DFT results

Formula, Space group, System, Functional, Remark, Result
bare TiN(100), -, "N atom (bonded to 2 C and Hf, and to Ti of the surface; N-C 1.46 to 1.47 Å, N-Hf 2.20 Å, N-surface Ti 2.29 Å; one of 2 alike) of intact adsorbed Hf(NMe2)4, coverage 0.86 per nm²", r²SCAN on r²SCAN+rVV10 geometries, -, Bader charge on N in the ground state -1.29 e
AlN(0001) surface with 3/4 of the topmost Al atoms terminated by NH₂ and the remaining 1/4 by NH₃, -, "surface N atom (bonded to 3 H and Al; donating 2 H bonds to N, donating an H bond to O; 0.1 Å below the adsorbate-free surface's top heavy atom) beside reacted HCOOH (split into CHO2 (with no bond to the surface) and H (on N)), adsorbate coverage of 1.00 per nm²", r²SCAN on r²SCAN+rVV10 geometries, the slab has an unscreened polarization field; other products may be lower, "Bader charge on N in the ground state -1.54 e; Bader atomic charge q(N) in the core-hole final state, hole charge counted -1.46 e"
amorphous Al2O3 with 7.2 OH per nm², -, "N atom (in NH2; bonded to 2 H, and to O of the surface; accepting an H bond from O) of reacted NH (turned into NH2 (with H from the slab, on O)), coverage 0.90 per nm²", r²SCAN on r²SCAN+rVV10 geometries, "one small patch, and a learned potential made the glass; the surface is metastable, as it has a lower form; other products may be lower", "Bader charge on N in the ground state -0.67 e; Bader atomic charge q(N) in the core-hole final state, hole charge counted -0.77 e; screening electrons gained by the adsorbate with the core hole (Bader count, which overstates charge transfer) 0.53"
amorphous Si₃N₄ surface with 4.3 NH₂ and 4.3 NH groups per nm², -, "surface N atom (bonded to Si, and to Mo of the adsorbate; 0.6 Å below the adsorbate-free surface's top heavy atom) beside reacted MoF6 (split into F5Mo (on N) and F (on Si)), adsorbate coverage of 0.86 per nm²", r²SCAN on r²SCAN+rVV10 geometries, "one small patch, and a learned potential made the glass; the surface is metastable, as it has a lower form; other products may be lower", Bader charge on N in the ground state -1.45 e
α-cristobalite SiO2(101) with 4.9 single silanols per nm², -, "N atom (bonded to 2 C and Ga) of intact adsorbed Ga(NMe2)3, coverage 0.61 per nm²", r²SCAN on r²SCAN+rVV10 geometries, "at best metastable, as a reacted form is lower", "Bader charge on N in the ground state -1.28 e; Bader atomic charge q(N) in the core-hole final state, hole charge counted -1.18 e; screening electrons gained by the adsorbate with the core hole (Bader count, which overstates charge transfer) 0.11"
wurtzite gallium mononitride, "P6₃mc, No. 186", "S(N)–V(Ga) center, charge -2, atom: N with 3 Ga at 1.85 Å, 2.1 Å from the defect", r2SCAN meta-GGA, -, ground-state Bader charge of N -1.58 e; Bader charge difference Δq of N (defective minus pristine crystal) 0.03 e
"p(2×2)-O/Ir(111) (0.25 ML, fcc hollow)", -, "N atom (bonded to H and 2 C, and to Ir of the surface) of intact adsorbed pyrrole, adsorbate coverage of 0.98 per nm²", r²SCAN on r²SCAN+rVV10 geometries, a bond of the surface opens, "Bader charge on N in the ground state -1.04 e; Bader atomic charge q(N) in the core-hole final state, hole charge counted -1.15 e; screening electrons gained by the adsorbate with the core hole (Bader count, which overstates charge transfer) 0.73"
hydroxyl-covered monoclinic HfO₂(1̄11) with OH densities of 2.3 nm⁻² (terminal) and 2.3 nm⁻² (bridging), -, "N atom (in C8H21HfN2O; bonded to 2 C and Hf) of the adsorbed product of the step O-Hf(NEt2)3* + H2O → O-Hf(NEt2)2(OH)* + HNEt2 (earlier: Hf(NEt2)4 binds at O-H and loses NEt2 as HNEt2), adsorbate coverage of 0.76 per nm²", r²SCAN on r²SCAN+rVV10 geometries, the product may have lower forms, "Bader charge on N in the ground state -1.31 e; Bader atomic charge q(N) in the core-hole final state, hole charge counted -1.21 e; screening electrons gained by the adsorbate with the core hole (Bader count, which overstates charge transfer) 0.20"
(0001) face of ruthenium with 25% of its hcp hollows filled by oxygen in a 2×2 superstructure, -, "N atom (bonded to 2 C and Zr; one of 2 alike) of intact adsorbed ZrCp(NMe2)3, adsorbate coverage of 0.99 per nm²", r²SCAN on r²SCAN+rVV10 geometries, -, Bader charge on N in the ground state -1.28 e; spread of initial-state N 1s binding-energy shifts over like sites (maximum minus minimum) 0.33 eV
clean a-InGaZnO₄ slab, -, "N atom (in C6H18N3Si; bonded to 2 C and Si; one of 2 alike) of reacted SiH(NMe2)3 (split into C6H18N3Si (on O and Zn) and H (on Ga)), adsorbate coverage of 0.86 per nm²", r²SCAN on r²SCAN+rVV10 geometries, "one small patch, and a learned potential made the glass; other products may be lower", "Bader charge on N in the ground state -1.56 e; Bader atomic charge q(N) in the core-hole final state, hole charge counted -1.33 e; screening electrons gained by the adsorbate with the core hole (Bader count, which overstates charge transfer) 0.13; spread of initial-state N 1s binding-energy shifts over like sites (maximum minus minimum) 0.12 eV"
pristine ZrN(100), -, surface N atom (bonded to 6 Zr; 2.3 Å below the surface's top heavy atom; one of 13 alike), r²SCAN on r²SCAN+rVV10 geometries, -, "Bader charge on N in the ground state -1.96 e; Bader atomic charge q(N) in the core-hole final state, hole charge counted -1.58 e"